First-principles data

formula	symmetry	case	theory	remark	result
a-TiO2 with 4.1 OH groups per nm² after chemisorption of Ru(PhEt)(Et-chd) at a surface O-H site to form O-Ru(PhEt)(Et-chd·H)*	-	reaction Ru(PhEt)(Et-chd·H)* + H2 → RuH(PhEt)(Et-chd·H)* + H* (with that H on an atom that held the fragment), 1.46 nm² slab cell, gas phase at 10 Pa	transition-state theory on r²SCAN+rVV10	not checked against measurements; a by-product's leaving isn't counted; a lower path may exist; a product has no bond to the surface, and might desorb; one patch of a glass that a learned potential made; other bonds change too; the precursor's own reaction is doubtful; the product can fall back, so it assumes a further step that takes 1 s; with estimated vibrations	log10(r_net / s⁻¹) per site at 150 °C, competing reactions neglected -10.4; log10(r_net / s⁻¹) per site at 250 °C, competing reactions neglected -8.7; log10(r_net / s⁻¹) per site at 350 °C, competing reactions neglected -8.9; log10(r_net / s⁻¹) per site at 450 °C, competing reactions neglected -9.1
HfRuP	P-62m, no. 189	r²SCAN geometry	r²SCAN+SOC + Boltzmann transport with a constant mean free path	not checked against measurements	transverse ordinary magnetoresistance Δρ/ρ0 (three-axis mean, B × mean free path = 100 T·nm) 2.5 %; transverse ordinary magnetoresistance Δρ/ρ0 (three-axis mean, B × mean free path = 1000 T·nm) 56 %; orbital Δρ∥/ρ0 averaged over three axes at Bℓ = 100 T·nm 1.1 %; orbital Δρ∥/ρ0 averaged over three axes at Bℓ = 1000 T·nm 24 %
freestanding (110)-oriented tetragonal HfO2 (P42/nmc) thin film with a thickness of 6 cation layers	-	planes indexed using lattice constants 3.6, 3.6, 5.2 Å, after adsorption of 4 H2O on each face of the 26 Å² cell	HSE06 on r²SCAN+rVV10 geometries	the same calculation in r2SCAN+rVV10 missed its lab check; the bare film was held to its symmetry	binding energy per adsorbed H2O relative to the pristine film (negative for favorable binding) -1.082 eV
reaction Ir(C2H4)2Cp(g) + 49/2 O3(g) → Ir(s) + 9 CO2(g) + 49/2 O2(g) + 13/2 H2O(g)	-	-	ωB97M-V with measured sublimation enthalpies	this method missed its lab check	change in enthalpy on reaction, ΔH, at 298 K -100.60 eV
indium gallium oxide (amorphous, 3 In per 1 Ga)	-	In atom (bonded to 6 O; to 5 O without the defect; 3.90 Å from the defect) at an O vacancy (charge 0; the missing O was bonded to 3 In; nearest metals In at 1.7 Å, In at 2.0 Å, In at 2.1 Å, In at 3.7 Å and In at 3.7 Å)	DFT-r2SCAN	such values missed their lab check, which had only other elements; a learned potential made the glass; the structure isn't a minimum in HSE06; it may ionize in a larger cell	¹¹⁵In NQCC (C_Q) -422 MHz; quadrupolar asymmetry parameter ηQ 0.57
CH3CH2OH/W(110)	-	-	r²SCAN+rVV10//rev-vdW-DF2	the same calculation in rev-vdW-DF2 missed its lab check	energy of adsorption (negative = exothermic) -1.13 eV; reaction energy to form it from the gases CH4, H2O and H2 0.71 eV
reaction chd* → cyclo[CH2CHCHCHCHCH]* + H* on Ru(0001) precovered with 9.8 O per nm²	-	1.02 nm² cell, chd: 1,3-cyclohexadiene	RPBE//rev-vdW-DF2	any barrier to entering the layer is left out	ETS relative to the gas-phase reactant 1.14 eV
SrPd2Bi2	P21/m, no. 11	crystal structure from r2SCAN, cell edges b, a, c in order of increasing length	PBEsol + Boltzmann transport with a constant mean free path	not checked against measurements; without dispersion, so weakly bound layers or chains may lie too far apart	transverse ordinary magnetoresistance Δρ/ρ0 (three-axis mean, B × mean free path = 100 T·nm) 3.5 %; transverse ordinary magnetoresistance Δρ/ρ0 (three-axis mean, B × mean free path = 1000 T·nm) 63 %; orbital Δρ∥/ρ0 averaged over three axes at Bℓ = 100 T·nm 1.9 %; orbital Δρ∥/ρ0 averaged over three axes at Bℓ = 1000 T·nm 24 %
Nb5Pd4As4	I4/m	r2SCAN structure	DFT-r2SCAN	-	ballistic-limit conductance per cross-sectional area, current crossing the (001) plane 0.326 ×10¹⁵ S/m²; ballistic-limit conductance per cross-sectional area, current crossing the (100) plane 0.273 ×10¹⁵ S/m²; ballistic-limit conductance per cross-sectional area, current crossing the (110) plane 0.271 ×10¹⁵ S/m²; ballistic-limit conductance per cross-sectional area, current crossing the (101) plane 0.322 ×10¹⁵ S/m²; ballistic-limit conductance per cross-sectional area, current crossing the (111) plane 0.316 ×10¹⁵ S/m²
an isolated pair of neutral Rb and Ru atoms	-	lowest electronic state found, head-on collision, by centre-of-mass energy	scalar-relativistic CCSD(T)	not checked against measurements	apsis of the collision at 1000 eV 0.654 Å; apsis of the collision at 3000 eV 0.4667 Å
bare AlN(10-10)	-	gain peak (mostly the antisymmetric deformation of CH3 bonded to N; the higher in wavenumber of 2 such) in the infrared difference spectrum (after less before, reacting groups only, field normal to the surface, 20 cm-1 line width) of the step SiMe3(NMe2) → SiMe3* + NMe2*, cell area 0.9 nm²	r²SCAN+rVV10	the product may have lower forms	harmonic frequency 1497 cm-1
RuCpEt(CO)2 adsorbed on Si(100)-(2×1), with one H on each dimer atom	-	intact molecule, surface coverage 0.85 nm^-2	r²SCAN+rVV10	-	deformation energy of the substrate 0.01 eV; deformation energy of the adsorbate 0.01 eV; adsorbate-surface interaction energy E_int at the adsorbed geometry -0.52 eV; Ec^nl contribution to E_ads -0.42 eV